First-principles data

monoclinic Cu₂HgSnSe₃S (221) in No. 8, slab: large; the study of adsorption in HSE06 (starting from r²SCAN+rVV10's structures) (remark: on one of two sides that nearly tie); DFT-HSE06 adsorption energy of atomic hydrogen -0.19 eV
monoclinic Gd₂HfB₄ (001) in No. 12; RPBE; N adsorption energy (RPBE) -0.62 eV
monoclinic MoAs₂O₇ in No. 14; G0W0 with the Bethe-Salpeter equation (from r²SCAN); G0W0-BSE energy of the first direct exciton 3.66 eV; computed Eb of the optical-gap exciton 1.89 eV
monoclinic Sc₃HfO₆ in No. 11; r2SCAN meta-GGA; density 6.19 g cm⁻³; decomposition energy (negative if stable) 99 meV/atom; atomisation energy per atom 7.20 eV per atom; Fermi-level density of states 0.08 per eV per atom
cubic C2S (Ca₂SiO₄) in No. 227; r2SCAN meta-GGA; shear modulus G 81 GPa; E 205 GPa; vs experimental value: Ca2SiO4 (phase not stated): Young's modulus = 140 GPa
MoTeSe in Pnma; rev-vdW-DF2; density 7.20 g cm⁻³; decomposition energy (negative if stable) 14 meV/atom
Bi3AsS3 in P21/m; r²SCAN+rVV10; volume per atom 27 Å³ per atom
AgP in F-43m; r2SCAN meta-GGA; magnetic moment per atom 0.0 μB/atom
triclinic tungstic oxide in No. 2; derived from HSE06, and from the study of self-trapping (r²SCAN+rVV10, with the carrier's self-interaction removed), with any spin-orbit correction; computed band gap (including any spin-orbit correction) minus the self-trapped hole level depth 1.75 eV
triclinic CsGeTaS₅ in No. 2; r2SCAN meta-GGA; magnetic moment per atom 0.0 μB/atom
hexagonal Sc₄AlN₃ in No. 194; r²SCAN, at 300 K with vibrations; mean atomic volume at T = 300 K (r²SCAN, lattice vibrations included) 13.90 Å³ per atom
FeIr5 in Cmmm; revTPSS; E_form 0.0 eV per atom
trigonal K₂BaO₂ in No. 164; HSE06 hybrid DFT; computed electronic band gap 3.6 eV
monoclinic Hf₂TaC₂ in No. 15; r2SCAN meta-GGA; volume per atom 14 Å³ per atom
cubic ordered Mg₀.₁₂₅Cd₀.₈₇₅Te (110) in No. 216; RPBE (remark: relaxed again to a volume 9% larger than its try's); H adsorption energy (RPBE) 1.59 eV
orthorhombic HfTa₂C₃ in No. 71; r2SCAN meta-GGA; density 13.87 g cm⁻³; decomposition energy (negative if stable) 4 meV/atom; atomisation energy per atom 8.37 eV per atom; Fermi-level density of states 0.26 per eV per atom